With DFT-r2SCAN, we obtain for ScCu2GaO4 (space group P-3m1) (+0.75% biaxial strain in the (0001) plane) a lowest zone-center optical phonon frequency (negative if imaginary) of 58.38 cm⁻¹, an isotropic average of the lattice thermal conductivity tensor at 300 K of 16.01 W/(m K), a basal-plane (⊥ c) lattice thermal conductivity at T = 300 K of 12.61 W/(m K), a κ_ph ∥ c at 300 K of 22.80 W/(m K) and an isotropic average of the lattice thermal conductivity tensor at 300 K in the absence of isotopic disorder of 16.27 W/(m K).
With PET-OMat-S (machine-learned potential), we obtain for tetragonal Ag₂GeSc (space group P4/mmm, tetragonal) a lowest zone-center optical phonon frequency (negative if imaginary) of 60.68 cm⁻¹.